DFT results

Compound, Space group, Method, Remark, Top optical phonon [cm⁻¹]
Ag5Al4, I4/mmm, EAM (force field), without LO-TO splitting, 254
SrAgCrTe₃, "P2₁/m, No. 11", PBEsol, without LO-TO splitting, 215
Ba₂AuO₂I, "R3̄m, No. 166", PBEsol, without LO-TO splitting, 584
V₄AuAlC₂, "P6̄m2, No. 187", PBEsol, without LO-TO splitting, 728
FePd₅, "Cmmm, No. 65", PET-OMat-S (machine-learned potential), without LO-TO splitting, 208
Ge₃Te₄, "C2/m, No. 12", PET-OMat-S (machine-learned potential), without LO-TO splitting, 192
MnFe₂PtNi₂, "P4mm, No. 99", PET-OMat-S (machine-learned potential), not the ground state; without LO-TO splitting, 260
La₆CSb₂, "Fm3̄m, No. 225", MACE-MPA-0 (machine-learned potential), without LO-TO splitting, 238
RuIr₂Co, "P4/mmm, No. 123", MACE-MPA-0 (machine-learned potential), without LO-TO splitting, 241
PtNiZn₃, "C2/c, No. 15", PBEsol, without LO-TO splitting, 239
Fe3Ni5, R3m, EAM (force field), without LO-TO splitting, 446
RuNbO₄, "P4̄2₁m, No. 113", HSE06, without LO-TO splitting, 832
Y₅P₄S, "I4/m, No. 87", PBEsol, without LO-TO splitting, 306
Pt₂Ni₅, "C2/m, No. 12", MACE-MPA-0 (machine-learned potential), without LO-TO splitting, 228
NbCr, Pm-3m, rVV10, without LO-TO splitting, 273
Ti₅Zn₂Al, "I4/mmm, No. 139", PBEsol, without LO-TO splitting, 322
Sc₂Mn₃Ge, "P6₃/mmc, No. 194", MACE-MPA-0 (machine-learned potential), without LO-TO splitting, 224
Hf₆CN₅, "Cmmm, No. 65", PBEsol, without LO-TO splitting, 608
BaMgAu₂, "R3̄m, No. 166", MACE-MPA-0 (machine-learned potential), without LO-TO splitting, 226
SrZnGa2Sn, Imm2, PET-OMat-S (machine-learned potential), without LO-TO splitting, 203
Ta₂MoGe₂Si₄, "C2, No. 5", PBEsol, without LO-TO splitting, 413
Ta₂V₂CN₃, "P3m1, No. 156", PET-OMat-S (machine-learned potential), without LO-TO splitting, 603
Ba2GeO2S2, P21/m, PBEsol, without LO-TO splitting, 678
Nb₆Mo₅Ge, "Immm, No. 71", PBEsol, without LO-TO splitting, 258
NiCu₂Al₃, "P4/mmm, No. 123", PET-OMat-S (machine-learned potential), without LO-TO splitting, 347
CaMg₂S₃, "P3̄m1, No. 164", N12, without LO-TO splitting, 365
Au₄Cu, "I4/mmm, No. 139", EAM (force field), without LO-TO splitting, 208
ZrRh3Zn2, P-3m1, PET-MAD-S 1.6 (machine-learned potential), without LO-TO splitting, 224
Hf₂ZrCo₃, "P4/mmm, No. 123", PBEsol, without LO-TO splitting, 193
Y₃Sc₇, "C2/m, No. 12", PBEsol, without LO-TO splitting, 194
KIn₂ClBr₂, "I4/mmm, No. 139", r2SCAN, without LO-TO splitting, 139
NbMo₅, "C2/m, No. 12", PET-OMAD-S (machine-learned potential), without LO-TO splitting, 259